compound & space group & theory & result \\
\hline
antiperovskite Ni₃InN & - & r2SCAN & calculated band gap 0.00 eV \\
(100) CuZn₄AlS₆ surface & No. 4 & the study of adsorption in HSE06 (starting from r2SCAN's structures) & CO adsorption energy (HSE06) -0.49 eV \\